1. FePd6Cu2 (Fmmm): r2SCAN first-neighbor distance r(Pd–Cu) 2.58 Å, first-neighbor distance r(Fe–Pd) 2.59 Å
2. Ba<sub>2</sub>ZnGa<sub>3</sub>Ge<sub>4</sub> (P-4m2): r2SCAN unscreened Drude plasma energy 5.00 eV, minimum principal-axis bare plasma energy ħω_p,min 1.20 eV, energy of the lowest-lying plasmon 12.26 eV, solar absorptivity of the opaque material 41 %, fraction of daylight transmitted by a 10-nm-thick film 17 %, spectral extent of optical hyperbolicity 0.45 eV
3. Cs<sub>2</sub>WO<sub>4</sub> (Pnma): r2SCAN rate of change of the band gap with pressure 205 meV/GPa, theoretical change in band gap per unit volumetric strain -4.38 eV, theoretical change in the smallest direct energy gap per unit volumetric strain -4.38 eV, B 21.3 GPa
4. BaPd2Sb2 (I4/mmm): r2SCAN+rVV10 volume per atom 24.4 A^3/atom